Simulation summary

PBE run on HfO2 (Pca21), +2% uniaxial strain along [100], other dimensions held finished: hole conductivity effective mass (directional harmonic mean) = 2.041 mₑ, uniaxial stress σ (positive in tension) = 5.548 GPa
r²SCAN run on C (Fd-3m), -3% biaxial strain in the (001) plane, other dimensions held finished: hole conductivity effective mass (directional harmonic mean) = 0.305 mₑ; vs expt.: C (diamond, Fd-3m): hole mass = 1.1 m_e (single crystal, effective mass from Hall data, natural p-type, Hall measurements)
LDA run on GaAl2BN4 (Cm) finished: hole conductivity effective mass (directional harmonic mean) = 0.793 mₑ
PBEsol run on Sr₂ZrSnO₆ (P4/m, No. 83), +0.5% equibiaxial strain in (110) finished: hole conductivity effective mass (directional harmonic mean) = 1.129 mₑ, elastic strain energy = 0.627 meV atom⁻¹, mean in-plane stress (negative in compression) = 1.736 GPa
PBE+D3(BJ) run on ordered InTe₀.₂₅Se₀.₅S₀.₂₅ (R3m, No. 160), -1.5% equibiaxial strain in (0001) finished: hole conductivity effective mass (directional harmonic mean) = 0.356 mₑ, elastic strain energy = 3.186 meV atom⁻¹, mean in-plane stress (negative in compression) = -1.149 GPa
PBEsol run on moissanite-6H (carborundum), +2.4% equibiaxial strain in (11-20) finished: hole conductivity effective mass (directional harmonic mean) = 0.632 mₑ, elastic strain energy = 19.74 meV atom⁻¹, mean in-plane stress (negative in compression) = 12.32 GPa; vs expt.: unstrained SiC (6H, P63mc): hole mass = 1 m_e
PBEsol run on ordered Ga₀.₂₅Al₀.₇₅N (Cm, No. 8), -2.25% biaxial strain in (001), no Poisson relaxation finished: hole conductivity effective mass (directional harmonic mean) = 0.683 mₑ, elastic strain energy = 16.96 meV atom⁻¹, mean in-plane stress (negative in compression) = -11.64 GPa
PBE run on ordered Ga₀.₅Al₀.₅N (P3m1, No. 156), -1% equibiaxial strain in (0001) finished: hole conductivity effective mass (directional harmonic mean) = 0.585 mₑ, elastic strain energy = 2.595 meV atom⁻¹, mean in-plane stress (negative in compression) = -4.357 GPa
GLLB-SC run on zinc metasilicate (Imm2, No. 44) finished: hole conductivity effective mass (directional harmonic mean) = 1.093 mₑ
WC run on YScAlN3 (P3m1) (remark: doubtful: the gap is so narrow that the bands may be inverted) finished: hole conductivity effective mass (directional harmonic mean) = 0.424 mₑ
GLLB-SC run on ScCu₂InO₄ (C2/m, No. 12), uniaxial strain ε = +0.75% along [001] (remark: doubtful) finished: hole conductivity effective mass (directional harmonic mean) = 3.337 mₑ
PBEsol run on ordered ZnS₀.₅Se₀.₅ (R3m, No. 160) finished: hole conductivity effective mass (directional harmonic mean) = 0.278 mₑ
r²SCAN run on zinc aluminate spinel, -1.2% equibiaxial strain in (001) (remark: doubtful) finished: hole conductivity effective mass (directional harmonic mean) = 0.949 mₑ
PBEsol run on ordered In₀.₇₅Ga₀.₁₂₅Al₀.₁₂₅N (P3m1, No. 156), uniaxial strain ε = -3% along [0001] finished: hole conductivity effective mass (directional harmonic mean) = 0.174 mₑ, elastic strain energy = 8.431 meV atom⁻¹, uniaxial stress σ (positive in tension) = -6.040 GPa
rSCAN run on ordered Zr₀.₇₅Ti₀.₂₅O₂ (Pmm2, No. 25) finished: hole conductivity effective mass (directional harmonic mean) = 1.603 mₑ
r²SCAN run on Ba2SrTi3O9 (P-3m1) (remark: doubtful) finished: hole conductivity effective mass (directional harmonic mean) = 1.183 mₑ
LDA run on Ag2In2GeS6 (Cc), +2.25% shear strain between [010] and [001] finished: hole conductivity effective mass (directional harmonic mean) = 0.889 mₑ
PBE run on Ruddlesden-Popper Ba₃Zr₂S₇ (I4/mmm, No. 139) finished: hole conductivity effective mass (directional harmonic mean) = 0.818 mₑ
PBE run on Y₂ScAlO₆ (P-6m2, No. 187) finished: hole conductivity effective mass (directional harmonic mean) = 1.513 mₑ
PBEsol run on Sr2ZrTiO6 (P4/mmm) (remark: doubtful) finished: hole conductivity effective mass (directional harmonic mean) = 1.291 mₑ
WC run on LiInSe2 (Pna21), -3% biaxial strain in the (010) plane finished: hole conductivity effective mass (directional harmonic mean) = 0.430 mₑ, elastic strain energy = 6.821 meV atom⁻¹, mean in-plane stress (negative in compression) = -1.285 GPa
r²SCAN run on ordered Mg₀.₅Zn₀.₅SnO₃ (Cm, No. 8) (remark: doubtful) finished: hole conductivity effective mass (directional harmonic mean) = 3.402 mₑ
LDA (VWN) run on LaTaO4 (P4/mmm), on the lattice of LuTaO4 (remark: doubtful) finished: hole conductivity effective mass (directional harmonic mean) = 1.009 mₑ
PW91 run on PbCdS₂ (R3m, No. 160), pressurized to 6 GPa finished: hole conductivity effective mass (directional harmonic mean) = 0.733 mₑ